GGA-PBEsol run on In₅AlP₆ in Cm finished: shortest P nearest-neighbour distance = 2.379 Å, longest P–X distance (X = first-shell neighbor) = 2.564 Å